* Nb6AlSn in #200: DFT-r2SCAN (remark: doubtful: the cell and its end members may not have kept one structure) energy of mixing from Nb3Al and Nb3Sn in the Pm-3n structure 2.021 meV/atom